Relaxed structures from a DFT study of an ordered alloy with Mn on 1 of 16 W sites in W (Im-3m); neutral W15Mn cell of symmetry Pm-3m, in tension along [100]

They can include metastable forms, forms that only their symmetry keeps from distorting, and reference structures, such as a clean host or a free molecule. Many lattices were held, and may come from another functional.

The crystal with its guest (W15Mn, net moment 2.8 μB), relaxed in r2SCAN with the lattice free:
{"group": "Pm-3m", "cell": {"a": 6.313}, "sites": [["Mn", "1a", 0, 0, 0], ["W", "1b", 0.5, 0.5, 0.5], ["W", "3c", 0, 0.5, 0.5], ["W", "3d", 0, 0, 0.5], ["W", "8g", 0.2497, 0.2497, 0.2497]]}

The crystal with its guest (W15Mn, net moment 2.8 μB), relaxed in r2SCAN with its tensile strain held at 1% and its other strains free:
{"group": "P4/mmm", "cell": {"a": 6.296, "c": 6.376}, "sites": [["Mn", "1a", 0, 0, 0], ["W", "1b", 0, 0, 0.5], ["W", "1c", 0.5, 0.5, 0], ["W", "1d", 0.5, 0.5, 0.5], ["W", "2e", 0, 0.5, 0.5], ["W", "2f", 0, 0.5, 0], ["W", "8r", 0.2497, 0.2497, 0.2499]]}

The crystal with its guest (W15Mn, net moment 2.8 μB), relaxed in r2SCAN with its tensile strain held at 2.5% and its other strains free:
{"group": "P4/mmm", "cell": {"a": 6.27, "c": 6.471}, "sites": [["Mn", "1a", 0, 0, 0], ["W", "1b", 0, 0, 0.5], ["W", "1c", 0.5, 0.5, 0], ["W", "1d", 0.5, 0.5, 0.5], ["W", "2e", 0, 0.5, 0.5], ["W", "2f", 0, 0.5, 0], ["W", "8r", 0.2497, 0.2497, 0.2501]]}

The crystal with its guest (W15Mn, net moment 2.8 μB), relaxed in r2SCAN with its tensile strain held at 5% and its other strains free:
{"group": "P4/mmm", "cell": {"a": 6.227, "c": 6.629}, "sites": [["Mn", "1a", 0, 0, 0], ["W", "1b", 0, 0, 0.5], ["W", "1c", 0.5, 0.5, 0], ["W", "1d", 0.5, 0.5, 0.5], ["W", "2e", 0, 0.5, 0.5], ["W", "2f", 0, 0.5, 0], ["W", "8r", 0.2497, 0.2497, 0.2504]]}

The crystal with its guest (W15Mn, net moment 2.7 μB), relaxed in r2SCAN with its tensile strain held at 7.5% and its other strains free:
{"group": "P4/mmm", "cell": {"a": 6.183, "c": 6.787}, "sites": [["Mn", "1a", 0, 0, 0], ["W", "1b", 0, 0, 0.5], ["W", "1c", 0.5, 0.5, 0], ["W", "1d", 0.5, 0.5, 0.5], ["W", "2e", 0, 0.5, 0.5], ["W", "2f", 0, 0.5, 0], ["W", "8r", 0.2495, 0.2495, 0.2509]]}

The crystal with its guest (W15Mn, net moment 2.7 μB), relaxed in r2SCAN with its tensile strain held at 10% and its other strains free:
{"group": "P4/mmm", "cell": {"a": 6.135, "c": 6.944}, "sites": [["Mn", "1a", 0, 0, 0], ["W", "1b", 0, 0, 0.5], ["W", "1c", 0.5, 0.5, 0], ["W", "1d", 0.5, 0.5, 0.5], ["W", "2e", 0, 0.5, 0.5], ["W", "2f", 0, 0.5, 0], ["W", "8r", 0.2493, 0.2493, 0.2515]]}

The crystal with its guest (W15Mn, net moment 2.8 μB), relaxed in r2SCAN with its tensile strain held at 12.5% and its other strains free:
{"group": "P4/mmm", "cell": {"a": 6.085, "c": 7.102}, "sites": [["Mn", "1a", 0, 0, 0], ["W", "1b", 0, 0, 0.5], ["W", "1c", 0.5, 0.5, 0], ["W", "1d", 0.5, 0.5, 0.5], ["W", "2e", 0, 0.5, 0.5], ["W", "2f", 0, 0.5, 0], ["W", "8r", 0.249, 0.249, 0.2523]]}

The crystal with its guest (W15Mn, net moment 2.9 μB), relaxed in r2SCAN with its tensile strain held at 17.5% and its other strains free:
{"group": "P4/mmm", "cell": {"a": 5.971, "c": 7.418}, "sites": [["Mn", "1a", 0, 0, 0], ["W", "1b", 0, 0, 0.5], ["W", "1c", 0.5, 0.5, 0], ["W", "1d", 0.5, 0.5, 0.5], ["W", "2e", 0, 0.5, 0.5], ["W", "2f", 0, 0.5, 0], ["W", "8r", 0.2488, 0.2488, 0.2505]]}

The crystal with its guest (W15Mn, net moment 2.8 μB), relaxed in r2SCAN with its tensile strain held at 15% and its other strains free:
{"group": "P4/mmm", "cell": {"a": 6.03, "c": 7.26}, "sites": [["Mn", "1a", 0, 0, 0], ["W", "1b", 0, 0, 0.5], ["W", "1c", 0.5, 0.5, 0], ["W", "1d", 0.5, 0.5, 0.5], ["W", "2e", 0, 0.5, 0.5], ["W", "2f", 0, 0.5, 0], ["W", "8r", 0.2489, 0.2489, 0.2516]]}

The crystal with its guest (W15Mn, net moment 3.1 μB), relaxed in r2SCAN with its tensile strain held at 20% and its other strains free:
{"group": "P4/mmm", "cell": {"a": 5.902, "c": 7.576}, "sites": [["Mn", "1a", 0, 0, 0], ["W", "1b", 0, 0, 0.5], ["W", "1c", 0.5, 0.5, 0], ["W", "1d", 0.5, 0.5, 0.5], ["W", "2e", 0, 0.5, 0.5], ["W", "2f", 0, 0.5, 0], ["W", "8r", 0.2487, 0.2487, 0.2481]]}

The crystal with its guest (W15Mn, net moment 1.6 μB), relaxed in PBEsol with the lattice free:
{"group": "Pm-3m", "cell": {"a": 6.274}, "sites": [["Mn", "1a", 0, 0, 0], ["W", "1b", 0.5, 0.5, 0.5], ["W", "3c", 0, 0.5, 0.5], ["W", "3d", 0, 0, 0.5], ["W", "8g", 0.2485, 0.2485, 0.2485]]}

The crystal with its guest (W15Mn, net moment 1.6 μB), relaxed in PBEsol with its tensile strain held at 1% and its other strains free:
{"group": "P4/mmm", "cell": {"a": 6.256, "c": 6.337}, "sites": [["Mn", "1a", 0, 0, 0], ["W", "1b", 0, 0, 0.5], ["W", "1c", 0.5, 0.5, 0], ["W", "1d", 0.5, 0.5, 0.5], ["W", "2e", 0, 0.5, 0.5], ["W", "2f", 0, 0.5, 0], ["W", "8r", 0.2485, 0.2485, 0.2485]]}

The crystal with its guest (W15Mn, net moment 1.6 μB), relaxed in PBEsol with its tensile strain held at 2.5% and its other strains free:
{"group": "P4/mmm", "cell": {"a": 6.229, "c": 6.431}, "sites": [["Mn", "1a", 0, 0, 0], ["W", "1b", 0, 0, 0.5], ["W", "1c", 0.5, 0.5, 0], ["W", "1d", 0.5, 0.5, 0.5], ["W", "2e", 0, 0.5, 0.5], ["W", "2f", 0, 0.5, 0], ["W", "8r", 0.2486, 0.2486, 0.2485]]}

The crystal with its guest (W15Mn, net moment 1.6 μB), relaxed in PBEsol with its tensile strain held at 5% and its other strains free:
{"group": "P4/mmm", "cell": {"a": 6.186, "c": 6.588}, "sites": [["Mn", "1a", 0, 0, 0], ["W", "1b", 0, 0, 0.5], ["W", "1c", 0.5, 0.5, 0], ["W", "1d", 0.5, 0.5, 0.5], ["W", "2e", 0, 0.5, 0.5], ["W", "2f", 0, 0.5, 0], ["W", "8r", 0.2486, 0.2486, 0.2485]]}

The crystal with its guest (W15Mn, net moment 1.8 μB), relaxed in PBEsol with its tensile strain held at 7.5% and its other strains free:
{"group": "P4/mmm", "cell": {"a": 6.142, "c": 6.745}, "sites": [["Mn", "1a", 0, 0, 0], ["W", "1b", 0, 0, 0.5], ["W", "1c", 0.5, 0.5, 0], ["W", "1d", 0.5, 0.5, 0.5], ["W", "2e", 0, 0.5, 0.5], ["W", "2f", 0, 0.5, 0], ["W", "8r", 0.2486, 0.2486, 0.2487]]}

The crystal with its guest (W15Mn, net moment 2 μB), relaxed in PBEsol with its tensile strain held at 10% and its other strains free:
{"group": "P4/mmm", "cell": {"a": 6.094, "c": 6.902}, "sites": [["Mn", "1a", 0, 0, 0], ["W", "1b", 0, 0, 0.5], ["W", "1c", 0.5, 0.5, 0], ["W", "1d", 0.5, 0.5, 0.5], ["W", "2e", 0, 0.5, 0.5], ["W", "2f", 0, 0.5, 0], ["W", "8r", 0.2485, 0.2485, 0.2489]]}

The crystal with its guest (W15Mn, net moment 2.1 μB), relaxed in PBEsol with its tensile strain held at 15% and its other strains free:
{"group": "P4/mmm", "cell": {"a": 5.979, "c": 7.215}, "sites": [["Mn", "1a", 0, 0, 0], ["W", "1b", 0, 0, 0.5], ["W", "1c", 0.5, 0.5, 0], ["W", "1d", 0.5, 0.5, 0.5], ["W", "2e", 0, 0.5, 0.5], ["W", "2f", 0, 0.5, 0], ["W", "8r", 0.2481, 0.2481, 0.2462]]}

The crystal with its guest (W15Mn, net moment 2.1 μB), relaxed in PBEsol with its tensile strain held at 17.5% and its other strains free:
{"group": "P4/mmm", "cell": {"a": 5.916, "c": 7.372}, "sites": [["Mn", "1a", 0, 0, 0], ["W", "1b", 0, 0, 0.5], ["W", "1c", 0.5, 0.5, 0], ["W", "1d", 0.5, 0.5, 0.5], ["W", "2e", 0, 0.5, 0.5], ["W", "2f", 0, 0.5, 0], ["W", "8r", 0.248, 0.248, 0.2436]]}

The crystal with its guest (W15Mn, net moment 2.1 μB), relaxed in PBEsol with its tensile strain held at 12.5% and its other strains free:
{"group": "P4/mmm", "cell": {"a": 6.038, "c": 7.058}, "sites": [["Mn", "1a", 0, 0, 0], ["W", "1b", 0, 0, 0.5], ["W", "1c", 0.5, 0.5, 0], ["W", "1d", 0.5, 0.5, 0.5], ["W", "2e", 0, 0.5, 0.5], ["W", "2f", 0, 0.5, 0], ["W", "8r", 0.2483, 0.2483, 0.2481]]}

The crystal with its guest (W15Mn, net moment 2.2 μB), relaxed in RPBE with the lattice free:
{"group": "Pm-3m", "cell": {"a": 6.365}, "sites": [["Mn", "1a", 0, 0, 0], ["W", "1b", 0.5, 0.5, 0.5], ["W", "3c", 0, 0.5, 0.5], ["W", "3d", 0, 0, 0.5], ["W", "8g", 0.249, 0.249, 0.249]]}

The crystal with its guest (W15Mn, net moment 2.2 μB), relaxed in RPBE with its tensile strain held at 1% and its other strains free:
{"group": "P4/mmm", "cell": {"a": 6.347, "c": 6.428}, "sites": [["Mn", "1a", 0, 0, 0], ["W", "1b", 0, 0, 0.5], ["W", "1c", 0.5, 0.5, 0], ["W", "1d", 0.5, 0.5, 0.5], ["W", "2e", 0, 0.5, 0.5], ["W", "2f", 0, 0.5, 0], ["W", "8r", 0.2491, 0.2491, 0.2491]]}

The crystal with its guest (W15Mn, net moment 2.2 μB), relaxed in RPBE with its tensile strain held at 2.5% and its other strains free:
{"group": "P4/mmm", "cell": {"a": 6.32, "c": 6.524}, "sites": [["Mn", "1a", 0, 0, 0], ["W", "1b", 0, 0, 0.5], ["W", "1c", 0.5, 0.5, 0], ["W", "1d", 0.5, 0.5, 0.5], ["W", "2e", 0, 0.5, 0.5], ["W", "2f", 0, 0.5, 0], ["W", "8r", 0.2491, 0.2491, 0.2492]]}

The crystal with its guest (W15Mn, net moment 2.3 μB), relaxed in RPBE with its tensile strain held at 5% and its other strains free:
{"group": "P4/mmm", "cell": {"a": 6.276, "c": 6.683}, "sites": [["Mn", "1a", 0, 0, 0], ["W", "1b", 0, 0, 0.5], ["W", "1c", 0.5, 0.5, 0], ["W", "1d", 0.5, 0.5, 0.5], ["W", "2e", 0, 0.5, 0.5], ["W", "2f", 0, 0.5, 0], ["W", "8r", 0.249, 0.249, 0.2494]]}

The crystal with its guest (W15Mn, net moment 2.3 μB), relaxed in RPBE with its tensile strain held at 7.5% and its other strains free:
{"group": "P4/mmm", "cell": {"a": 6.231, "c": 6.842}, "sites": [["Mn", "1a", 0, 0, 0], ["W", "1b", 0, 0, 0.5], ["W", "1c", 0.5, 0.5, 0], ["W", "1d", 0.5, 0.5, 0.5], ["W", "2e", 0, 0.5, 0.5], ["W", "2f", 0, 0.5, 0], ["W", "8r", 0.249, 0.249, 0.2498]]}

The crystal with its guest (W15Mn, net moment 2.4 μB), relaxed in RPBE with its tensile strain held at 10% and its other strains free:
{"group": "P4/mmm", "cell": {"a": 6.183, "c": 7.001}, "sites": [["Mn", "1a", 0, 0, 0], ["W", "1b", 0, 0, 0.5], ["W", "1c", 0.5, 0.5, 0], ["W", "1d", 0.5, 0.5, 0.5], ["W", "2e", 0, 0.5, 0.5], ["W", "2f", 0, 0.5, 0], ["W", "8r", 0.2488, 0.2488, 0.2503]]}

The crystal with its guest (W15Mn, net moment 2.5 μB), relaxed in RPBE with its tensile strain held at 12.5% and its other strains free:
{"group": "P4/mmm", "cell": {"a": 6.129, "c": 7.16}, "sites": [["Mn", "1a", 0, 0, 0], ["W", "1b", 0, 0, 0.5], ["W", "1c", 0.5, 0.5, 0], ["W", "1d", 0.5, 0.5, 0.5], ["W", "2e", 0, 0.5, 0.5], ["W", "2f", 0, 0.5, 0], ["W", "8r", 0.2486, 0.2486, 0.2507]]}

The crystal with its guest (W15Mn, net moment 2.5 μB), relaxed in RPBE with its tensile strain held at 17.5% and its other strains free:
{"group": "P4/mmm", "cell": {"a": 6.007, "c": 7.479}, "sites": [["Mn", "1a", 0, 0, 0], ["W", "1b", 0, 0, 0.5], ["W", "1c", 0.5, 0.5, 0], ["W", "1d", 0.5, 0.5, 0.5], ["W", "2e", 0, 0.5, 0.5], ["W", "2f", 0, 0.5, 0], ["W", "8r", 0.2484, 0.2484, 0.2467]]}

The crystal with its guest (W15Mn, net moment 2.5 μB), relaxed in RPBE with its tensile strain held at 16.25% and its other strains free:
{"group": "P4/mmm", "cell": {"a": 6.041, "c": 7.399}, "sites": [["Mn", "1a", 0, 0, 0], ["W", "1b", 0, 0, 0.5], ["W", "1c", 0.5, 0.5, 0], ["W", "1d", 0.5, 0.5, 0.5], ["W", "2e", 0, 0.5, 0.5], ["W", "2f", 0, 0.5, 0], ["W", "8r", 0.2484, 0.2484, 0.2482]]}

The crystal with its guest (W15Mn, net moment 2.5 μB), relaxed in RPBE with its tensile strain held at 15% and its other strains free:
{"group": "P4/mmm", "cell": {"a": 6.07, "c": 7.319}, "sites": [["Mn", "1a", 0, 0, 0], ["W", "1b", 0, 0, 0.5], ["W", "1c", 0.5, 0.5, 0], ["W", "1d", 0.5, 0.5, 0.5], ["W", "2e", 0, 0.5, 0.5], ["W", "2f", 0, 0.5, 0], ["W", "8r", 0.2485, 0.2485, 0.2489]]}
